DFT results

The recoil ejection of Hf from the surface of bromine-modified monoclinic HfO2(-111) (formerly bare, O substituted by 2 Br, 3.1 per nm²) (outward normal recoil of Hf (5 Hf-O, 2 Hf-Br surface bonds, depth 2.43 Å below the top atom), cell area 1.31 nm², 0 K) was studied in r2SCAN molecular dynamics (remark: not checked against measurements; may be off, as the trajectory didn't conserve energy well), where its outward E_kin of HfBr2O after escape (estimate for 18.24 eV recoil) equals 1.31 eV.